First-principles data

| crystal | space group | system | method | remark | result | measured |
|---|---|---|---|---|---|---|
| AlMn$_2$Si | I4mm | - | r²SCAN | - | lowest q = 0 optical phonon frequency ν$_{opt}$ (minus sign if imaginary) 183.1 cm-1 | - |
| Al$_3$CuTa$_2$ | R-3m | - | PBEsol | - | lowest q = 0 optical phonon frequency ν$_{opt}$ (minus sign if imaginary) 124.0 cm-1 | - |
| ordered LiIn$_{0.5}$Ga$_{0.5}$Te$_2$ | I-42m | - | MACE-MPA-0 (machine-learned potential) | without LO-TO splitting | ω$_{max}$(Γ) 337 cm-1 | - |
| Sc$_2$O$_2$S | P-3m1 | - | r²SCAN | - | electron effective mass 0.80 m₀ | - |
| TiSc$_2$N$_2$ | R-3m | on the lattice of Sc2ZrN2 | PBEsol | - | calculated band-gap energy 0.00 eV | - |
| ZnPdPtHf | I-4m2 | - | PET-OMAD-S (machine-learned potential) | - | lowest q = 0 optical phonon frequency ν$_{opt}$ (minus sign if imaginary) 108.5 cm-1 | - |
| ordered Mg$_{0.2}$Cd$_{0.8}$O | I-4 | - | PBEsol | - | volume 15.1 Å³ per atom | - |
| NiZnSb$_2$ | P-3m1 | - | AM05 | - | electronic density of states near the Fermi level (within about 0.2 eV) 0.397 states/eV per atom; average electron speed at the Fermi level 6.253 10⁵ m/s | - |
| Cd5SSe4 | R3m | - | PET-OMat-S (machine-learned potential) | - | volume 29.1 Å³ per atom | - |
| VBaN$_2$ | P4/nmm | - | r²SCAN | - | electronic density of states near the Fermi level (within about 0.2 eV) 0.693 states/eV per atom | - |
| Zn$_2$MgGe$_3$As$_6$ | C2 | on the lattice of Zn2CdGe3As6 | r²SCAN | - | average nearest-neighbor distance ⟨d$_{NN}$⟩ 2.458 Å; ⟨d⟩ from the Mg site to its 4 NNs 2.552 Å | - |
| GaAlAs2 | P3m1 | +1.5% biaxial strain in the (0001) plane, other dimensions held | PBEsol+D3(BJ) | - | energy relative to the unstrained structure 5.702 meV per atom; average in-plane normal stress (+ tensile, − compressive) 2.657 GPa | - |
| ordered Mg$_{0.25}$Hg$_{0.25}$Zn$_{0.5}$Te | P3m1 | - | AM05 | - | electron effective mass 0.06 m₀ | - |
| CaSrSb | I4/mmm | - | r²SCAN | - | Voigt–Reuss–Hill shear modulus 24.11 GPa; isotropic Young's modulus in the Voigt–Reuss–Hill (VRH) scheme 57.38 GPa; elastic constant C$_{11}$ 55.72 GPa; elastic constant C$_{12}$ 7.05 GPa; elastic constant C$_{13}$ 17.79 GPa; elastic constant C$_{33}$ 94.41 GPa | - |
| ordered Rb$_2$Te$_{0.5}$Se$_{0.5}$S$_2$ | Cm | - | SevenNet-l3i5 (machine-learned potential) | - | lowest q = 0 optical phonon frequency ν$_{opt}$ (minus sign if imaginary) 25.67 cm-1 | - |
| B1 CsI | - | - | r²SCANh | - | calculated band-gap energy 5.00 eV | CsI (Pm-3m): band gap 6.2 eV |
| Ga$_3$AlCO$_4$ | Cc | - | r²SCAN+D4 | - | electron effective mass 0.32 m₀ | - |
| LaKSSe | R3m | - | PBEsol | - | total (electronic + ionic) dielectric constant 12.7 | - |
| SnNbO$_4$ | P2$_1$3 | - | r²SCAN+rVV10 | - | heat of formation -2.10 eV atom⁻¹ | - |
| BaCa3S4 | Cmmm | +4.5% shear strain between [001] and [100] | PBEsol | - | total (electronic + ionic) dielectric constant 14.8 | - |
| AuTa$_2$Si | P4/mmm | - | rSCAN | - | heat of formation -0.16 eV atom⁻¹ | - |
| Al3PAs2 | I-4m2 | at 1 GPa | r²SCAN | - | ΔV/V$_0$ -1.194 % | - |
| AlGe$_3$C$_3$N | Pm | - | LDA | - | longitudinal acoustic velocity (polycrystalline average) 8.562 km s⁻¹; aggregate shear-wave velocity V$_S$ 5.310 km s⁻¹; θ$_D$^el 778.4 K | - |
| AgPdLu$_2$ | P4/mmm | - | HSE06 | - | heat of formation -0.69 eV atom⁻¹ | - |